First-principles data

1. bare Cu(111), reaction Ru(EtCp)2 → C14H17Ru* + H* (by C-H scission; Ru(EtCp)2 = bis(ethylcyclopentadienyl)ruthenium) at a full inhibitor layer of pyridine (bound by pyridine → C5H4N* + ½ H2; 4.7 per nm²), less one molecule per cell,, 1.48 nm² cell: rev-vdW-DF2//r2SCAN+rVV10 (remark: not checked against measurements; an unconfirmed saddle) transition-state energy (relative to the separated reactants) 1.45 eV, activation barrier (from the adsorbed state) 2.25 eV, shift of the transition-state energy by the inhibitor (inhibited less uninhibited surface, each at its best site) 1.11 eV
2. Al(111) with 3.6×10¹⁴ Br/cm² on its terrace, etch step *AlBr + *Br → AlBr2(g) (the Al is an adatom, and takes Br from the terrace), 1.10 nm² cell: rev-vdW-DF2//r2SCAN+rVV10 (remark: not checked against measurements; another form of the site takes a further ligand with no barrier; the open-shell product is less sure; the saddle may be that of another motion) overall barrier (largest rise from any state to a later one, desorption included) 2.26 eV
3. vacancy–substitutional complex V_S–Y_W in a freestanding 2H-WS2 sheet: r2SCAN+rVV10 (remark: not checked against measurements) binding energy (positive if they attract) (between neutral defects) 0.64 eV
4. gaseous BMe2Cl, name: chlorodimethylborane: r2SCAN-D4//ωB97X-D3(BJ) adiabatic ionization energy 9.93 eV
5. low-density amorphous InGaZnO4 (4.75 g/cm³), O atom (bonded to 1 In, 1 Ga and 1 Zn at 1.84 to 2.16 Å), defect-free, quenched sample 3: LAK on r2SCAN geometries (remark: such values missed their lab check; a learned potential made the glass) quadrupole coupling C_Q of ¹⁷O 3.99 MHz
6. diamond cubic elemental silicon (Fd-3m), vacancy complexed with Li in an interstitial position, charge +1, spin 1, about Cs symmetry, nucleus: Si with 3 Si at 2.31 to 2.35 Å and 1 Li at 2.46 Å, with the most spin, mean of 2 alike: r2SCAN on HSE06 geometries net spin on the atom (in its Voronoi cell) 0.351 electrons
7. helium–sulfur neutral-atom pair in isolation, lowest electronic state found, classical scattering by the repulsive part of the potential, He striking S at rest, by laboratory energy: scalar-relativistic r2SCAN (remark: not checked against measurements) nuclear stopping cross section (at 112 eV) 23.9 eV Å², nuclear stopping cross section (at 337 eV) 34.5 eV Å², nuclear stopping cross section (at 1125 eV) 36.8 eV Å², nuclear stopping cross section (at 3375 eV) 31.8 eV Å²
8. α-cristobalite SiO2(101) terminated by 4.9 non-geminal single silanol groups per nm², reaction O-SiMe3* + O3 → O-SiMe2(CH2-OOOH)* (oxidant's insertion; following O-H* + SiMe3(NMe2) → O-SiMe3* + HNMe2; the grafted Si is bonded to one O of the surface), 1.63 nm² cell: transition-state theory on rev-vdW-DF2//r2SCAN+rVV10 (remark: not checked against measurements; a spin crossing wasn't calculated; one determinant describes ozone poorly) log10 of the rate of crossing the barrier in s⁻¹ (from the gas at 1 Torr, per free site, 100 °C) -3.0, log10 of the rate of crossing the barrier in s⁻¹ (from the gas at 1 Torr, per free site, 200 °C) -1.9, log10 of the rate of crossing the barrier in s⁻¹ (from the gas at 1 Torr, per free site, 300 °C) -1.0, log10 of the rate of crossing the barrier in s⁻¹ (from the gas at 1 Torr, per free site, 400 °C) -0.4, log10 of the rate constant of crossing the barrier in s⁻¹ (from the adsorbed state, 100 °C) 3.9, log10 of the rate constant of crossing the barrier in s⁻¹ (from the adsorbed state, 200 °C) 5.7
9. bare W(110), reaction [C4H10N]* + MoCl5 → Cl* + [C4H10N]MoCl4* at a full inhibitor layer of butylamine (bound by BuNH2 → C4H10N* + ½ H2; 6.1 per nm²), less one molecule per cell,, 1.48 nm² cell, gas at 10 Pa: transition-state theory on optB88-vdW//r2SCAN+rVV10 (remark: not checked against measurements; from a constrained structure, not a true saddle; the rate leaves out the wait in a deeper state, so may be far too fast; the top may be a constrained point on the way into the layer; with estimated vibrations) log10 of the reverse rate constant in s⁻¹ (400 °C) -0.3, log10 of the reaction probability per collision (400 °C) -0.2
10. V_O containing one H in amorphous In_2Ga_1Zn_2O_x, mean over sites: DD-PBE0 (remark: a learned potential made the glass; not checked against measurements; leaves out sites that trap nothing, so probably too deep for the whole film; some of its traps are shallow in r2SCAN, and may ionise in a larger cell) transition level below conduction band (+1/-1) -0.46 eV, transition level below conduction band (+1/-1, after any downhill hop at each charge) -0.61 eV
11. HfO2 (Pca21), interstitial O, charge -1, spin 1/2, about C1 symmetry: DD-PBE0 on HSE06 geometries (remark: this charge is never the stable one; the electron may be partly the host's own) net spin on all the Hf atoms -0.01 electrons, net spin on all the O atoms 1.01 electrons
12. Ru (elemental ruthenium) (Fm-3m), Cr substituting for Ru at the (111) coherent twin boundary: r²SCAN (remark: this method missed its lab check; the reference site may not be converged) change in the fault energy per 1% of sites (estimated for a dilute random solution) -4.0 mJ/m²
13. amorphous oxide with a metal composition of In:Ga:Zn = 3:2:1, O atom (bonded to 2 In, 1 Ga and 1 Zn; to 1 In, 1 Ga and 1 Zn without the defect; 3.91 Å from the defect) at an O vacancy (charge 0; the missing O was bonded to 2 In and 2 Ga; nearest metals In at 1.9 Å, Ga at 2.2 Å, In at 2.3 Å, Ga at 2.4 Å and In at 2.9 Å): r²SCAN (remark: such values missed their lab check; a learned potential made the glass; the sign means little, as η is near 1) quadrupole coupling C_Q of ¹⁷O 2.55 MHz, field-gradient asymmetry η 0.97
14. tetragonal strontium titanium trioxide (I4/mcm), Sr vacancy defect complexed with H in an interstitial position, charge 0, spin 1/2, about C1 symmetry, nucleus: O with 2 Ti at 1.90 to 2.06 Å and 2 Sr at 2.56 to 2.72 Å, 2.66 Å from the atom with the most spin: PBEsol on HSE06 geometries (remark: this charge is never the stable one; some of the distortion may be the host's own) isotropic ¹⁷O hyperfine coupling a -5.52 MHz, axial ¹⁷O hyperfine coupling b (A∥ = a + 2b) -13.2 MHz, quadrupole coupling eQVzz/h of ¹⁷O -1.51 MHz, net spin on the atom (in its Voronoi cell) 0.086 electrons
15. gas-phase reaction WCl5(OEt) → WCl5 + OEt: a collision-limit estimate on r2SCAN-D4//PBE0-D3(BJ) (remark: not checked against measurements; spin-orbit coupling is treated only roughly) log10 of an upper bound on the high-pressure rate constant in s⁻¹ (200 °C) -11.2, log10 of an upper bound on the high-pressure rate constant in s⁻¹ (300 °C) -5.8, log10 of an upper bound on the high-pressure rate constant in s⁻¹ (400 °C) -1.9
16. B migration toward the Si-terminated (111) face of CoSi2 from below, 2.0 B atoms/nm², from its most stable site 2.58 to 5.16 Å deep to that up to 2.58 Å deep: RPBE on rescaled rev-vdW-DF2 geometries (remark: not checked against measurements; the thin clean slab is slightly more stable with its upper planes slid) overall barrier (without zero-point energy) 0.47 eV